DFT results

Compound & Space group & Theory & Result \\
\hline
RbKBi2S4 & C2 & r2SCAN+rVV10 & electron effective mass m$_e$* at 12° from a 0.30 m_e; electron effective mass along the b axis 0.40 m_e; electron effective mass at 12° from the normal to the ab plane 3.2 m_e \\
rhombohedral AmO$_8$Th$_3$ & R-3m & DFT (r2SCAN) & conduction-band effective mass parallel to the ab plane 11 m_e \\
Ba5GeBi2 & Pnma & r2SCAN+rVV10 & electron effective mass along the b axis 0.36 m_e; effective mass of electrons along the crystallographic c axis 0.79 m_e; electron effective mass along [100] 1.2 m_e \\
Rb4TlI5 & Immm & r2SCAN+rVV10 & electron effective mass along the b axis 0.19 m_e; electron effective mass along [100] 2.6 m_e \\
hexagonal CmBr$_2$ & P6$_3$/mmc & r2SCAN+rVV10 & conduction-band effective mass parallel to the ab plane 1.9 m_e \\
BaZnS2 & Pnma & r2SCAN+rVV10 & electron effective mass along the b axis 0.25 m_e; effective mass of electrons along the crystallographic c axis 0.91 m_e; electron effective mass along [100] 1.7 m_e \\
rhombohedral potassium diiodoaurate(I) & R-3m & r2SCAN+rVV10 & conduction-band effective mass parallel to the ab plane 0.86 m_e; effective mass of electrons along the crystallographic c axis 0.26 m_e \\
tetragonal silicon ditelluride & I-42d & r2SCAN+rVV10 & conduction-band effective mass parallel to the ab plane 0.55 m_e; effective mass of electrons along the crystallographic c axis 0.43 m_e \\
trigonal Na$_2$Nb$_2$SSe$_3$ & P3m1 & DFT (r2SCAN) & conduction-band effective mass parallel to the ab plane 0.80 m_e; effective mass of electrons along the crystallographic c axis 0.45 m_e \\
tetragonal Br$_5$ClCs$_2$Np & I4mm & r2SCAN+rVV10 & conduction-band effective mass parallel to the ab plane 15 m_e; effective mass of electrons along the crystallographic c axis 8.5 m_e \\
Sn2Se3 & Pnma & r2SCAN+rVV10 & effective mass of electrons along the crystallographic c axis 0.55 m_e; electron effective mass along [100] 0.59 m_e; electron effective mass along the b axis 0.68 m_e \\
trigonal BrCdLiS & P3m1 & r2SCAN+rVV10 & conduction-band effective mass parallel to the ab plane 0.20 m_e; effective mass of electrons along the crystallographic c axis 0.36 m_e \\
rhombohedral I$_6$Na$_2$Zr & R-3 & r2SCAN+rVV10 & conduction-band effective mass parallel to the ab plane 2.2 m_e; effective mass of electrons along the crystallographic c axis 11 m_e \\
tetragonal BaPdTe & I4$_1$md & r2SCAN+rVV10 & conduction-band effective mass parallel to the ab plane 0.34 m_e; effective mass of electrons along the crystallographic c axis 0.33 m_e \\
orthorhombic FeInO$_3$ & Pnma & r2SCAN+U & effective mass of electrons along the crystallographic c axis 0.30 m_e; electron effective mass along the b axis 0.32 m_e; electron effective mass along [100] 0.33 m_e \\
tetragonal BaCa$_2$H$_{14}$Ti$_2$ & I4/mmm & DFT (r2SCAN) & conduction-band effective mass parallel to the ab plane 1.3 m_e; effective mass of electrons along the crystallographic c axis 1.1 m_e \\
rhombohedral Ba$_3$MnS$_6$Th & R-3c & r2SCAN+rVV10 & conduction-band effective mass parallel to the ab plane 6.1 m_e; effective mass of electrons along the crystallographic c axis 3.2 m_e \\
monoclinic Ag$_3$FeO$_8$V$_2$ & C2/c & r2SCAN+U & electron effective mass along [100] 2.3 m_e; electron effective mass along the b axis 7.3 m_e \\
SrLaMnFeO6 & Pmma & r2SCAN+U & electron effective mass along the b axis 0.26 m_e; electron effective mass along [100] 3.3 m_e; effective mass of electrons along the crystallographic c axis 27 m_e \\
tetragonal BaRb$_2$SnTe$_4$ & I-42m & r2SCAN+rVV10 & conduction-band effective mass parallel to the ab plane 0.46 m_e; effective mass of electrons along the crystallographic c axis 0.37 m_e \\
tetragonal AgGaGeSe$_4$ & I-4 & r2SCAN+rVV10 & conduction-band effective mass parallel to the ab plane 0.20 m_e; effective mass of electrons along the crystallographic c axis 0.37 m_e \\
orthorhombic AlAs$_2$Cs$_2$Na & Ibam & r2SCAN+rVV10 & effective mass of electrons along the crystallographic c axis 0.44 m_e; electron effective mass along [100] 0.48 m_e; electron effective mass along the b axis 1.5 m_e \\
tetragonal FePdSb$_2$Zr$_2$ & I-42d & DFT (r2SCAN) & conduction-band effective mass parallel to the ab plane 1.0 m_e; effective mass of electrons along the crystallographic c axis 1.4 m_e \\
monoclinic Li$_4$PaSe$_4$ & C2/m & DFT (r2SCAN) & electron effective mass along the b axis 2.9 m_e \\
monoclinic Br$_2$H$_2$O$_2$PbSr & Cm & DFT (r2SCAN) & electron effective mass along [100] 0.38 m_e; electron effective mass along the b axis 0.51 m_e; electron effective mass perpendicular to the ab plane 20 m_e \\
NaInGa2I4 & P2/m & r2SCAN+rVV10 & electron m* at 3° relative to [101] 0.23 m_e; electron effective mass along the b axis 0.24 m_e; electron m* at 3° relative to [10−1] 0.57 m_e \\
monoclinic Ca$_2$LiScTe$_4$ & P2/m & r2SCAN+rVV10 & electron effective mass along the b axis 0.29 m_e; [101]-direction electron mass 0.39 m_e; [10−1]-direction electron mass 7.7 m_e \\
orthorhombic iridium sesquisulfide & Pbcn & DFT (r2SCAN) & electron effective mass along [100] 0.82 m_e; effective mass of electrons along the crystallographic c axis 0.88 m_e; electron effective mass along the b axis 1.8 m_e \\
orthorhombic O$_4$Sr$_3$Zn & Cmmm & DFT (r2SCAN) & effective mass of electrons along the crystallographic c axis 0.30 m_e; electron effective mass along [100] 0.36 m_e; electron effective mass along the b axis 0.40 m_e \\
orthorhombic BiInS & Pnma & r2SCAN+rVV10 & effective mass of electrons along the crystallographic c axis 0.12 m_e; electron effective mass along the b axis 0.13 m_e; electron effective mass along [100] 0.24 m_e \\
trigonal Bi$_2$Ca$_2$Sr & P-3m1 & r2SCAN+rVV10 & conduction-band effective mass parallel to the ab plane 0.55 m_e; effective mass of electrons along the crystallographic c axis 1.1 m_e \\
tetragonal Cl$_2$F$_5$Fr$_3$Hg$_2$ & I4/mmm & r2SCAN+rVV10 & conduction-band effective mass parallel to the ab plane 0.51 m_e; effective mass of electrons along the crystallographic c axis 0.37 m_e \\